Ca3As2P (space group P-62m), neutral P vacancy, 36-atom cell by HSE (remark: doubtful: a missing or small moment may come from starting with too little spin, or none) -> theoretical widest band gap in the vicinity of the Fermi level 0.397 eV, theoretical energy of the lowest unoccupied state relative to the highest occupied state 0.000 eV
C4Hf5N (space group C2/m), Zr incorporated on the Hf sublattice (site 1 of 3), 1 out of 15 by r²SCAN+D3(BJ) -> density of states within about 0.4 eV of the Fermi energy 0.141 states/eV per atom
BaCa2PbTe4 (space group P4/mmm) by r²SCAN -> theoretical energy gap 1.65 eV
dimolybdenum carbide (space group Pnnm), neutral Mo vacancy defect, 24-atom simulation cell by LDA (remark: doubtful: the average over energy may be far from the value at the Fermi level itself, and can even change the other way) -> density of states within about 0.4 eV of the Fermi energy 0.573 states/eV per atom
C8CoRu3Sc4 (space group I-42m) by SevenNet-0 (machine-learned potential) -> E_f -0.27 eV atom⁻¹
CuGa2Ti6 (space group P-62m), neutral Ti vacancy defect (13-fold site), vs. pure elements, 27 atoms/cell by PET-OMat-S (machine-learned potential) -> ΔE_f 2.63 eV
Ag3Cs3P2 (space group R-3m) by r²SCAN+D3(BJ) (remark: doubtful: it includes the strain energy of another functional's geometry) -> E_f -0.39 eV atom⁻¹
CdHg5Te6 (space group P31m) by r²SCAN -> mixing enthalpy with respect to P63mc HgTe and P63mc CdTe 2.563 meV/atom
Mn2NiAl3 (space group P4/mmm), (110) surface, 5.9 Å film by GGA-PBEsol -> work function φ 4.67 eV
Cr8Ru5 (10-11) surface (space group R-3m), 7.9 Å slab by GGA-PBEsol -> work function φ 4.55 eV
enargite-type copper thiophosphate, Mn incorporated on the Cu sublattice (site 1 of 2), 1 out of 12 by r²SCAN+rVV10 -> theoretical widest band gap in the vicinity of the Fermi level 0.648 eV, theoretical energy of the lowest unoccupied state relative to the highest occupied state 0.237 eV
LiTaRuSi (space group F-43m) by r²SCAN-L -> electron effective mass 0.37 m_0